gaseous Fe2(C4H14NSi2)4 (C4H14NSi2 has SMILES C[SiH](C)[N-][SiH](C)C), from the P-1 polymorph, 1 formula unit per primitive cell / rev-vdW-DF2 (remark: the crystal's bond lengths may be wrong, to judge by measurements) / lowest harmonic vibrational frequency 19 cm-1
gaseous Cu(C11H19O2)(C8H18Si2) (C11H19O2 has SMILES CC(C)CC(=O)C=C([O-])C(C)(C)C, C8H18Si2 has SMILES C[Si](C)(C)C#C[Si](C)(C)C), from the crystal with space group P21/c, 4 formula units per primitive cell / rev-vdW-DF2 / lowest harmonic vibrational frequency 11 cm-1